Simulation summary

compound; space group; theory; low-frequency dielectric constant; lab value
Sr7Mn4O12; #14; r²SCAN+U and HSE06; 14.5; -
AlF3; #204; r2SCAN meta-GGA; 4.7; AlF3 (R-3c): static permittivity 6